Computed values

When Bi2CdO5 (Pbca) is calculated with AMSET (on r²SCAN's bands), the electron mobility in the cell is 53.4 cm²/(V s) and the μ$_{p}$ in the cell is 2.1 cm²/(V s).

When SbSe$_{2}$ (C2/m) is calculated with AMSET (on r²SCAN's bands), the electron mobility in the cell is 63.8 cm²/(V s) and the μ$_{p}$ in the cell is 86.0 cm²/(V s).

When ordered CdTe$_{0.8}$S$_{0.2}$ (P3m1) is calculated with AMSET (on r²SCAN's bands), the electron mobility in the cell is 232.2 cm²/(V s) and the μ$_{p}$ in the cell is 79.2 cm²/(V s).

We ran AMSET (on r²SCAN's bands) on alpha-germanium monosulfide and found that its electron mobility in the cell is 138.9 cm²/(V s) and its μ$_{p}$ in the cell is 30.8 cm²/(V s).

When In$_{2}$BiSe$_{4}$I (Pnma) is calculated with AMSET (on r²SCAN's bands), the electron mobility in the cell is 14.2 cm²/(V s) and the μ$_{p}$ in the cell is 2.4 cm²/(V s).

When Cd2ZnSe3 (Imm2) is calculated with AMSET (on r²SCAN's bands), the electron mobility in the cell is 483.5 cm²/(V s) and the μ$_{p}$ in the cell is 27.9 cm²/(V s).

We ran AMSET (on r²SCAN's bands) on chalcopyrite BeSnAs2 (I-42d) and found that its electron mobility in the cell is 408.8 cm²/(V s) and its μ$_{p}$ in the cell is 378.8 cm²/(V s).

When ullmannite-type IrSbSe (P213) is calculated with AMSET (on r²SCAN's bands), the electron mobility in the cell is 42.1 cm²/(V s) and the μ$_{p}$ in the cell is 203.1 cm²/(V s).